DFT results

DFT (PBE) run on O2Ti in P3_221, no. 154 (remark: doubtful) finished: lowest ω_opt(Γ) (< 0 if imaginary) = 22.55 cm⁻¹
SevenNet-l3i5 (machine-learned potential) run on C5Si3 in P-43m, no. 215 finished: lowest ω_opt(Γ) (< 0 if imaginary) = 363.4 cm⁻¹